{"formula": "AsIn₅P₄", "sg": "R3m, No. 160", "xc": "DFT (PBEsol)", "lattice constant a [Å]": 4.187, "lattice constant c [Å]": 51.28}
{"formula": "NbS₃SeW", "sg": "P3m1, No. 156", "xc": "PBE+D3(BJ)", "lattice constant a [Å]": 3.258, "lattice constant c [Å]": 12.11}